DFT results

Ge3Si (space group No. 12) by r2SCAN => shortest Si–X distance (X in the first shell) 2.360 Å, maximum first-shell Si–neighbour separation r_max 2.420 Å
FeSi (iron monosilicide) (space group No. 14) by r2SCAN => shortest Si–X distance (X in the first shell) 2.298 Å, maximum first-shell Si–neighbour separation r_max 2.781 Å
CrSi (chromium monosilicide) (space group No. 14) by r2SCAN => shortest Si–X distance (X in the first shell) 2.365 Å, maximum first-shell Si–neighbour separation r_max 3.012 Å
Zn2Si2PSb2As (space group No. 5) by HSE06 => shortest Si–X distance (X in the first shell) 2.291 Å, maximum first-shell Si–neighbour separation r_max 2.551 Å
HfTi3Si2Ge2 (space group No. 6) by r2SCAN => shortest Si–X distance (X in the first shell) 2.404 Å, maximum first-shell Si–neighbour separation r_max 2.782 Å
Y6Si2PTe3 (space group No. 12) by r2SCAN => shortest Si–X distance (X in the first shell) 2.840 Å, maximum first-shell Si–neighbour separation r_max 2.893 Å
Ag2ZnSiO4 (space group No. 7) by r2SCAN => shortest Si–X distance (X in the first shell) 1.634 Å, maximum first-shell Si–neighbour separation r_max 1.643 Å